DFT results

Compound; Case; Theory; Remark; Stable charge state in the p-type limit (EF at the top of the 4H-SiC valence band) [e]; Equilibrium charge state at EF = EC in 4H-SiC [e]
interstitial O at the interfaces of SiO2 with both polar surfaces of 4H-SiC; 4.9 Å deep on the 4H-SiC side of interface 2, C-face 4H-SiC(000-1)/SiO2, 1 C + 2 Si bonds at q = +2, 3 Si bonds at q = -2; HISS; "one site in one model; shallow levels aren't counted"; 1; -2
near-interfacial H_i defect in the Al2O3-on-4H-SiC(0001) structure; 2.5 Å into the 4H-SiC from interface 2, the C face, (000-1), of 4H-SiC against Al2O3, bonded to 1 C + 1 Si at charge +1, bonded to 1 C at charge -1; r2SCAN; "one site in one model; shallow levels aren't counted"; 1; -1